Computed values

crystal, space group, system, functional, remark, result
HfSTe, P3m1, -1% uniaxial strain along [11-20], PBE+D3(BJ), -, density of states N(E) averaged over approximately EF ± 0.2 eV 0.242 states/eV per atom; mean Fermi speed 4.040 10⁵ m/s; elastic strain energy 0.778 meV/atom; uniaxial stress σ (positive in tension) -0.836 GPa
LiTi3O4, Cmmm, at 10 GPa, r2SCAN, -, density of states N(E) averaged over approximately EF ± 0.2 eV 0.399 states/eV per atom
TaTiC2, P4/mmm, +1.6% uniaxial strain along [100], PBEsol, -, density of states N(E) averaged over approximately EF ± 0.2 eV 0.298 states/eV per atom; mean Fermi speed 6.946 10⁵ m/s; elastic strain energy 3.940 meV/atom; uniaxial stress σ (positive in tension) 7.852 GPa
AuCuSn2, Imm2, +1.5% biaxial strain in the (100) plane, LDA, -, density of states N(E) averaged over approximately EF ± 0.2 eV 0.349 states/eV per atom
TiCd, P4/nmm, -, SCAN, -, density of states N(E) averaged over approximately EF ± 0.2 eV 0.576 states/eV per atom; mean Fermi speed 3.668 10⁵ m/s
LaPdSn, F-43m, -, PBEsol, -, density of states N(E) averaged over approximately EF ± 0.2 eV 1.680 states/eV per atom; mean Fermi speed 1.962 10⁵ m/s
MnFeAlAs, P21, +1% uniaxial strain along [100], LDA, -, density of states N(E) averaged over approximately EF ± 0.2 eV 0.826 states/eV per atom; electron spin polarization in an energy window around EF -33.42 %; maximum spin magnetic moment on a single atom 1.824 μB
Sc2PCl, Fmmm, -, PBEsol, -, density of states N(E) averaged over approximately EF ± 0.2 eV 0.662 states/eV per atom
ZrTaSi2, Pmc21, -, LAK, -, density of states N(E) averaged over approximately EF ± 0.2 eV 0.392 states/eV per atom
W2RhCo5, Amm2, "+3% biaxial strain in the (100) plane, other dimensions held", PBEsol, -, density of states N(E) averaged over approximately EF ± 0.2 eV 0.668 states/eV per atom; electron spin polarization in an energy window around EF -25.27 %; maximum spin magnetic moment on a single atom 0.503 μB; mean biaxial stress (tension positive) 18.12 GPa
YPt2InP, P4/nmm, at 5 GPa, LDA+SOC, -, density of states N(E) averaged over approximately EF ± 0.2 eV 0.579 states/eV per atom
TaReS4, P-6m2, -, r2SCAN, -, density of states N(E) averaged over approximately EF ± 0.2 eV 0.676 states/eV per atom
InLiO, P4/mmm, +1% biaxial strain in the (001) plane, r2SCAN, -, density of states N(E) averaged over approximately EF ± 0.2 eV 0.130 states/eV per atom; elastic strain energy 1.348 meV/atom; mean biaxial stress (tension positive) 1.553 GPa
Fe3CoNi2, Pmmm, at 7.5 GPa, r2SCAN, -, density of states N(E) averaged over approximately EF ± 0.2 eV 0.740 states/eV per atom; electron spin polarization in an energy window around EF -63.55 %; maximum spin magnetic moment on a single atom 2.899 μB
Rh, Fm-3m, -, LDA, -, density of states N(E) averaged over approximately EF ± 0.2 eV 1.327 states/eV per atom; mean Fermi speed 6.058 10⁵ m/s
Sn2Si3C4Ge, R3m, -, revPBE, -, density of states N(E) averaged over approximately EF ± 0.2 eV 0.101 states/eV per atom
Rb2BiPb3, R-3m, on the lattice of K2BiPb3, PBEsol, doubtful, density of states N(E) averaged over approximately EF ± 0.2 eV 0.499 states/eV per atom
Pt2TaSi, Pmc21, -0.75% uniaxial strain along [001], PBE, -, density of states N(E) averaged over approximately EF ± 0.2 eV 0.482 states/eV per atom; elastic strain energy 0.239 meV/atom; uniaxial stress σ (positive in tension) -0.928 GPa
Ti5W3, Im-3m, -, BLYP, -, density of states N(E) averaged over approximately EF ± 0.2 eV 1.671 states/eV per atom
LiAg, Pm-3m, on the lattice of MgAg, PBEsol, -, density of states N(E) averaged over approximately EF ± 0.2 eV 0.294 states/eV per atom; mean Fermi speed 10.10 10⁵ m/s
Mo6IrPt, Pm-3, +1.12% shear strain between [110] and [001], PBE, -, density of states N(E) averaged over approximately EF ± 0.2 eV 1.269 states/eV per atom; elastic strain energy 0.320 meV/atom; tangential stress 0.591 GPa
Sr2CuO2I2, I4/mmm, -0.8% uniaxial strain along [110], PBE+D3(BJ), doubtful, density of states N(E) averaged over approximately EF ± 0.2 eV 0.146 states/eV per atom
Ir2NiGe2Si, P3m1, -, PBEsol, -, density of states N(E) averaged over approximately EF ± 0.2 eV 0.547 states/eV per atom
TiVCu2, Pmm2, -, PBE, -, density of states N(E) averaged over approximately EF ± 0.2 eV 0.816 states/eV per atom; mean Fermi speed 3.176 10⁵ m/s